{"formula": "Te-substituted InP (F-43m, 3.12% Te occupancy on the P site, 6.1×10²⁰ cm⁻³)", "case": "periodic impurity array (q = 0), undoped r2SCAN+rVV10 latt. params., w/o SOC", "xc": "LAK on r2SCAN geometries", "remark": "not checked against measurements", "VBM energy of the doped crystal relative to the pristine VBM, after alignment at the host cores [eV]": -0.041, "retained spectral weight at the valence band maximum (VBM) [%]": 99, "Te contribution to the valence band maximum [%]": 2.8, "shift of the conduction band minimum on doping, referenced to the host atomic cores [eV]": -0.032, "CBM spectral weight [%]": 97, "Te contribution to the conduction band minimum [%]": 0.7}
{"formula": "silicon (space group Fd-3m) substitutionally doped with carbon to 7.7×10²⁰ atoms/cm³ (1.56 atomic percent)", "case": "periodic charge-neutral doping, pristine r2SCAN lattice constants, SOC not included", "xc": "DFT (r2SCAN)", "remark": "not checked against measurements", "VBM energy of the doped crystal relative to the pristine VBM, after alignment at the host cores [eV]": 0.002, "retained spectral weight at the valence band maximum (VBM) [%]": 96, "C contribution to the valence band maximum [%]": 1.4, "shift of the conduction band minimum on doping, referenced to the host atomic cores [eV]": -0.003, "CBM spectral weight [%]": 93, "C contribution to the conduction band minimum [%]": 2.1}
{"formula": "In-doped Si3Ge (P-4m2, 1.56% of Ge sites substituted, 1.9×10²⁰ cm⁻³)", "case": "ordered alloy supercell, periodic charge-neutral doping, pristine r2SCAN lattice constants, SOC not included", "xc": "DFT (r2SCAN)", "remark": "not checked against measurements", "VBM energy of the doped crystal relative to the pristine VBM, after alignment at the host cores [eV]": 0.074, "retained spectral weight at the valence band maximum (VBM) [%]": 83, "In contribution to the valence band maximum [%]": 3.9, "shift of the conduction band minimum on doping, referenced to the host atomic cores [eV]": 0.017, "CBM spectral weight [%]": 99, "In contribution to the conduction band minimum [%]": 0.7}
{"formula": "SnO2 (P42/mnm) with F on 2.08% of the O sites (1.1×10²¹ cm⁻³)", "case": "periodic array of neutral dopants, at the undoped r2SCAN lattice, no spin-orbit coupling", "xc": "TASK on r2SCAN geometries", "remark": "not checked against measurements", "VBM energy of the doped crystal relative to the pristine VBM, after alignment at the host cores [eV]": -0.047, "retained spectral weight at the valence band maximum (VBM) [%]": 97, "F contribution to the valence band maximum [%]": 0.1, "shift of the conduction band minimum on doping, referenced to the host atomic cores [eV]": -0.113, "CBM spectral weight [%]": 99, "F contribution to the conduction band minimum [%]": 0.5}
{"formula": "4H-SiC (P63mc) with As on 2.08% of the C sites (1.0×10²¹ cm⁻³)", "case": "periodic array of neutral dopants, site beside 4 Si (hexagonal), at the undoped r2SCAN lattice, site symmetry 3m, no spin-orbit coupling", "xc": "LAK on r2SCAN geometries", "remark": "not checked against measurements; another form is close in energy, and other methods may prefer it", "VBM energy of the doped crystal relative to the pristine VBM, after alignment at the host cores [eV]": 0.030, "retained spectral weight at the valence band maximum (VBM) [%]": 95, "As contribution to the valence band maximum [%]": 4.4, "shift of the conduction band minimum on doping, referenced to the host atomic cores [eV]": -0.118, "CBM spectral weight [%]": 99, "As contribution to the conduction band minimum [%]": 1.9}
{"formula": "3C-SiC (F-43m) with P on 0.926% of the C sites (4.5×10²⁰ cm⁻³)", "case": "periodic array of neutral dopants, at the undoped r2SCAN lattice, no spin-orbit coupling", "xc": "LAK on r2SCAN geometries", "remark": "not checked against measurements", "VBM energy of the doped crystal relative to the pristine VBM, after alignment at the host cores [eV]": -0.007, "retained spectral weight at the valence band maximum (VBM) [%]": 99, "P contribution to the valence band maximum [%]": 1.0, "shift of the conduction band minimum on doping, referenced to the host atomic cores [eV]": -0.056, "CBM spectral weight [%]": 99, "P contribution to the conduction band minimum [%]": 1.2}
{"formula": "crystalline GaAs (F-43m) containing 6.25 Ge_Ga impurities per hundred Ga sites (1.4×10²¹ cm⁻³)", "case": "periodic charge-neutral doping, pristine r2SCAN lattice constants, SOC not included", "xc": "TASK on r2SCAN geometries", "remark": "not checked against measurements", "VBM energy of the doped crystal relative to the pristine VBM, after alignment at the host cores [eV]": -0.056, "retained spectral weight at the valence band maximum (VBM) [%]": 100, "Ge contribution to the valence band maximum [%]": 1.1, "shift of the conduction band minimum on doping, referenced to the host atomic cores [eV]": -0.326, "CBM spectral weight [%]": 80, "Ge contribution to the conduction band minimum [%]": 11}
{"formula": "InGaZnO4 (R3m) containing 1.4×10²¹ cm⁻³ of Sb_Zn defects (11.1% of Zn sites)", "case": "crystalline, separate Ga and Zn layers, periodic dopants (q = 0), undoped r2SCAN cell, w/o SOC", "xc": "HSE06 on r2SCAN geometries", "remark": "not checked against measurements", "VBM energy of the doped crystal relative to the pristine VBM, after alignment at the host cores [eV]": -0.150, "retained spectral weight at the valence band maximum (VBM) [%]": 73, "Sb contribution to the valence band maximum [%]": 0.2, "shift of the conduction band minimum on doping, referenced to the host atomic cores [eV]": 0.336, "CBM spectral weight [%]": 66, "Sb contribution to the conduction band minimum [%]": 11}
{"formula": "crystalline InGaZnO4 (R3m) containing 7.7×10²⁰ cm⁻³ of substitutional Sb on 6.25% of the In positions", "case": "crystalline, separate Ga and Zn layers, periodic dopants (q = 0), undoped r2SCAN cell, w/o SOC", "xc": "LAK on r2SCAN geometries", "remark": "not checked against measurements", "VBM energy of the doped crystal relative to the pristine VBM, after alignment at the host cores [eV]": -0.006, "retained spectral weight at the valence band maximum (VBM) [%]": 99, "Sb contribution to the valence band maximum [%]": 0.0}
{"formula": "Mg-substituted InAs (F-43m, 1.56% Mg occupancy on the In site, 2.8×10²⁰ cm⁻³)", "case": "periodic impurity array (q = 0), undoped r2SCAN+rVV10 latt. params., w/o SOC", "xc": "LAK on r2SCAN geometries", "remark": "not checked against measurements", "VBM energy of the doped crystal relative to the pristine VBM, after alignment at the host cores [eV]": 0.019, "retained spectral weight at the valence band maximum (VBM) [%]": 99, "Mg contribution to the valence band maximum [%]": 0.2, "shift of the conduction band minimum on doping, referenced to the host atomic cores [eV]": 0.046, "CBM spectral weight [%]": 99, "Mg contribution to the conduction band minimum [%]": 0.2}
{"formula": "germanium (space group Fd-3m) substitutionally doped with nitrogen to 2.0×10²⁰ atoms/cm³ (0.463 atomic percent)", "case": "neutral dopants in a periodic supercell, undoped r2SCAN lattice parameters, without SOC, CBM taken at L", "xc": "DFT (r2SCAN)", "remark": "not checked against measurements", "VBM energy of the doped crystal relative to the pristine VBM, after alignment at the host cores [eV]": -0.024, "retained spectral weight at the valence band maximum (VBM) [%]": 97, "N contribution to the valence band maximum [%]": 0.6, "shift of the conduction band minimum on doping, referenced to the host atomic cores [eV]": 0.025, "CBM spectral weight [%]": 88, "N contribution to the conduction band minimum [%]": 0.6}
{"formula": "germanium (space group Fd-3m) substitutionally doped with thallium to 6.8×10²⁰ atoms/cm³ (1.56 atomic percent)", "case": "neutral dopants in a periodic supercell, undoped r2SCAN lattice parameters, without SOC, CBM taken at L", "xc": "TASK on r2SCAN geometries", "remark": "not checked against measurements", "VBM energy of the doped crystal relative to the pristine VBM, after alignment at the host cores [eV]": 0.177, "retained spectral weight at the valence band maximum (VBM) [%]": 91, "Tl contribution to the valence band maximum [%]": 4.5, "shift of the conduction band minimum on doping, referenced to the host atomic cores [eV]": 0.055, "CBM spectral weight [%]": 96, "Tl contribution to the conduction band minimum [%]": 0.9}
{"formula": "monoclinic β-Ga2O3 (C2/m) with 2.78% of the O atoms replaced by Cl (1.6×10²¹ cm⁻³)", "case": "r2SCAN cell dimensions of the dopant-free crystal, periodic neutral dopants, site 3-fold coordinated by Ga (1 of these tetrahedral), local point group m, spin-orbit effects excluded", "xc": "LAK on r2SCAN geometries", "remark": "not checked against measurements", "VBM energy of the doped crystal relative to the pristine VBM, after alignment at the host cores [eV]": -0.009, "retained spectral weight at the valence band maximum (VBM) [%]": 93, "Cl contribution to the valence band maximum [%]": 2.2, "shift of the conduction band minimum on doping, referenced to the host atomic cores [eV]": 0.005, "CBM spectral weight [%]": 97, "Cl contribution to the conduction band minimum [%]": 1.1}
{"formula": "Te-substituted InAs (F-43m, 1.56% Te occupancy on the As site, 2.8×10²⁰ cm⁻³)", "case": "periodic impurity array (q = 0), undoped r2SCAN+rVV10 latt. params., w/o SOC", "xc": "TASK on r2SCAN geometries", "remark": "not checked against measurements", "VBM energy of the doped crystal relative to the pristine VBM, after alignment at the host cores [eV]": -0.027, "retained spectral weight at the valence band maximum (VBM) [%]": 99, "Te contribution to the valence band maximum [%]": 0.9, "shift of the conduction band minimum on doping, referenced to the host atomic cores [eV]": -0.018, "CBM spectral weight [%]": 100, "Te contribution to the conduction band minimum [%]": 0.5}
{"formula": "C-substituted SiGe (F-43m, 0.926% C occupancy on the Si site, 2.2×10²⁰ cm⁻³)", "case": "ordered alloy supercell, periodic charge-neutral doping, pristine r2SCAN lattice constants, SOC not included", "xc": "DFT (r2SCAN)", "remark": "not checked against measurements", "VBM energy of the doped crystal relative to the pristine VBM, after alignment at the host cores [eV]": -0.003, "retained spectral weight at the valence band maximum (VBM) [%]": 99, "C contribution to the valence band maximum [%]": 0.5, "shift of the conduction band minimum on doping, referenced to the host atomic cores [eV]": 0.001, "CBM spectral weight [%]": 99, "C contribution to the conduction band minimum [%]": 0.5}
{"formula": "ZnO:Hf (P63mc, [Hf] = 1.2×10²¹ cm⁻³, 2.78% of Zn sites)", "case": "periodic charge-neutral doping, pristine r2SCAN lattice constants, SOC not included", "xc": "TASK on r2SCAN geometries", "remark": "not checked against measurements", "VBM energy of the doped crystal relative to the pristine VBM, after alignment at the host cores [eV]": 0.005, "retained spectral weight at the valence band maximum (VBM) [%]": 83, "Hf contribution to the valence band maximum [%]": 0.1, "shift of the conduction band minimum on doping, referenced to the host atomic cores [eV]": -0.136, "CBM spectral weight [%]": 99, "Hf contribution to the conduction band minimum [%]": 1.4}
{"formula": "Si (Fd-3m) with Ge on 1.85% of the Si sites (9.2×10²⁰ cm⁻³)", "case": "periodic array of neutral dopants, at the undoped r2SCAN lattice, no spin-orbit coupling", "xc": "LAK on r2SCAN geometries", "remark": "not checked against measurements", "VBM energy of the doped crystal relative to the pristine VBM, after alignment at the host cores [eV]": 0.014, "retained spectral weight at the valence band maximum (VBM) [%]": 100, "Ge contribution to the valence band maximum [%]": 3.2, "shift of the conduction band minimum on doping, referenced to the host atomic cores [eV]": 0.005, "CBM spectral weight [%]": 100, "Ge contribution to the conduction band minimum [%]": 2.0}
{"formula": "Sn-substituted SiGe (F-43m, 0.926% Sn occupancy on the Si site, 2.2×10²⁰ cm⁻³)", "case": "ordered alloy supercell, periodic charge-neutral doping, pristine r2SCAN lattice constants, SOC not included", "xc": "LAK on r2SCAN geometries", "remark": "not checked against measurements", "VBM energy of the doped crystal relative to the pristine VBM, after alignment at the host cores [eV]": 0.011, "retained spectral weight at the valence band maximum (VBM) [%]": 99, "Sn contribution to the valence band maximum [%]": 1.1, "shift of the conduction band minimum on doping, referenced to the host atomic cores [eV]": 0.000, "CBM spectral weight [%]": 100, "Sn contribution to the conduction band minimum [%]": 0.6}
{"formula": "Ga-doped 3C-SiC (F-43m) with 6.25% of the Si sites substituted (3.0×10²¹ cm⁻³)", "case": "periodic charge-neutral doping, pristine r2SCAN lattice constants, SOC not included", "xc": "DFT (r2SCAN)", "remark": "not checked against measurements", "VBM energy of the doped crystal relative to the pristine VBM, after alignment at the host cores [eV]": 0.192, "retained spectral weight at the valence band maximum (VBM) [%]": 87, "Ga contribution to the valence band maximum [%]": 6.1, "shift of the conduction band minimum on doping, referenced to the host atomic cores [eV]": 0.203, "CBM spectral weight [%]": 97, "Ga contribution to the conduction band minimum [%]": 4.4}
{"formula": "InGaZnO4 (R3m) containing 3.1×10²¹ cm⁻³ of Sn_Ga defects (25% of Ga sites)", "case": "crystalline, separate Ga and Zn layers, periodic dopants (q = 0), undoped r2SCAN cell, w/o SOC", "xc": "DFT (r2SCAN)", "remark": "not checked against measurements", "VBM energy of the doped crystal relative to the pristine VBM, after alignment at the host cores [eV]": -0.080, "retained spectral weight at the valence band maximum (VBM) [%]": 96, "Sn contribution to the valence band maximum [%]": 0.2, "shift of the conduction band minimum on doping, referenced to the host atomic cores [eV]": -0.382, "CBM spectral weight [%]": 97, "Sn contribution to the conduction band minimum [%]": 9.4}
{"formula": "ZnO (P63mc) with Sn on 1.39% of the Zn sites (5.9×10²⁰ cm⁻³)", "case": "periodic array of neutral dopants, at the undoped r2SCAN lattice, no spin-orbit coupling", "xc": "TASK on r2SCAN geometries", "remark": "not checked against measurements", "VBM energy of the doped crystal relative to the pristine VBM, after alignment at the host cores [eV]": -0.012, "retained spectral weight at the valence band maximum (VBM) [%]": 98, "Sn contribution to the valence band maximum [%]": 0.0}
{"formula": "monoclinic β-Ga2O3 (C2/m) with 8.33% of the Ga atoms replaced by Sn (3.2×10²¹ cm⁻³)", "case": "ordered array of neutral impurities, 6 nearest-neighbor O, pure host's r2SCAN lattice, local symmetry Cs, spin-orbit coupling neglected", "xc": "TASK on r2SCAN geometries", "remark": "not checked against measurements", "VBM energy of the doped crystal relative to the pristine VBM, after alignment at the host cores [eV]": -0.125, "retained spectral weight at the valence band maximum (VBM) [%]": 95, "Sn contribution to the valence band maximum [%]": 0.2, "shift of the conduction band minimum on doping, referenced to the host atomic cores [eV]": -0.378, "CBM spectral weight [%]": 97, "Sn contribution to the conduction band minimum [%]": 10}
{"formula": "crystalline InP (F-43m) containing 6.25 S_P impurities per hundred P sites (1.2×10²¹ cm⁻³)", "case": "periodic impurity array (q = 0), undoped r2SCAN+rVV10 latt. params., w/o SOC", "xc": "DFT (r2SCAN)", "remark": "not checked against measurements", "VBM energy of the doped crystal relative to the pristine VBM, after alignment at the host cores [eV]": -0.122, "retained spectral weight at the valence band maximum (VBM) [%]": 96, "S contribution to the valence band maximum [%]": 2.4, "shift of the conduction band minimum on doping, referenced to the host atomic cores [eV]": -0.194, "CBM spectral weight [%]": 96, "S contribution to the conduction band minimum [%]": 3.1}
{"formula": "silicon (space group Fd-3m) substitutionally doped with germanium to 7.7×10²⁰ atoms/cm³ (1.56 atomic percent)", "case": "periodic charge-neutral doping, pristine r2SCAN lattice constants, SOC not included", "xc": "LAK on r2SCAN geometries", "remark": "not checked against measurements", "VBM energy of the doped crystal relative to the pristine VBM, after alignment at the host cores [eV]": 0.010, "retained spectral weight at the valence band maximum (VBM) [%]": 100, "Ge contribution to the valence band maximum [%]": 2.5, "shift of the conduction band minimum on doping, referenced to the host atomic cores [eV]": 0.003, "CBM spectral weight [%]": 99, "Ge contribution to the conduction band minimum [%]": 1.9}